[r2SCAN+D4] Al2HfS4 [P63/mmc]: net spin moment = 0.00 μB per atom
[DFT (r2SCAN)] tetragonal Ca₂LaMg₂Ge₂O₁₂As [I4₁/acd]: net spin moment = 0.00 μB per atom
[DFT (r2SCAN)] orthorhombic Sr₄Ba₃Ge₁₃ [Cmcm]: net spin moment = 0.00 μB per atom
[r2SCAN+rVV10] Mg3Si2Se6 [P-31c]: net spin moment = 0.00 μB per atom
[DFT (r2SCAN)] Ra2Ba2CuAsS3 [P63/mmc]: net spin moment = 0.00 μB per atom
[r2SCAN+U] rhombohedral TiAlLaSrO₆ [R3]: net spin moment = 0.00 μB per atom
[DFT (r2SCAN)] tetragonal FeMnCo₂S₄ [I4̄]: net spin moment = 0.12 μB per atom
[hybrid DFT (HSE06)] rhombohedral IrY₇O₁₂ [R3̄]: net spin moment = 0.00 μB per atom
[r2SCAN+U] triclinic Ni₉O₁₄ [P1̄]: net spin moment = 0.00 μB per atom
[DFT (r2SCAN)] Ba4Al6O12Te [I-43m]: net spin moment = 0.00 μB per atom
[r2SCAN+rVV10] cubic AuCo₂Se₄ [Fd3̄m]: net spin moment = 0.00 μB per atom
[DFT (r2SCAN)] tetragonal Ba₃₁O₃₁HBr [I4mm]: net spin moment = 0.00 μB per atom
[r2SCAN+U] tetragonal NbFeO₄ [I4₁md]: net spin moment = 0.00 μB per atom
[DFT-PBEsol] trigonal Pt₂Ti₄C₂N [P3̄m1]: net spin moment = 0.00 μB per atom
[DFT (r2SCAN)] monoclinic Al₂Si₂O₇ [P2₁/c]: net spin moment = 0.00 μB per atom
[DFT (r2SCAN)] triclinic Ta₇AuLa₈O₃₂ [P1]: net spin moment = 0.00 μB per atom